Simulation summary

P63mc GaN(11-20) on C2/c NdNbO4(010) / r2SCAN+rVV10 / work of separation: 1.91 J/m² / shortest distance across: 1.91 Å / interface dipole: 0.280 eV
P63/mmc GaSe(0001) on R-3m Sb2Te3(0001) / r2SCAN+rVV10 / work of separation: 0.222 J/m² / shortest distance across: 3.72 Å / interface dipole: -0.0472 eV
Pnma Ni2Si(101) on I4/mmm Na2HgO2(110) / r2SCAN+rVV10 (remark: this method failed a lab check: work of separation) / work of separation: 1.89 J/m²
AgPt–amorphous ZrO2 interface / r2SCAN with HSE06 band edges (remark: a learned potential made the glass; doubtful) / hole barrier: 3.41 eV
SrSn2As2(0001) grown on BaZrO3(100) / r2SCAN+rVV10 (remark: this method failed a lab check: work of separation) / work of separation: 0.396 J/m²
ScRh3(110) grown on KF(100), fit 2 / r2SCAN+rVV10 / shortest distance across: 2.16 Å / interface dipole: 3.25 eV
AlGaN2(010) [wurtzite (10-10)]/SnO2(110) stack / r2SCAN+rVV10 with HSE06 band edges / valence offset (film less substrate): 1.26 eV / conduction offset (film less substrate): 2.79 eV
2D heterostructure MgAl2S4/ZrNI / r2SCAN+rVV10 with HSE06 band edges / electron barrier from the lower sheet into the upper: 1.28 eV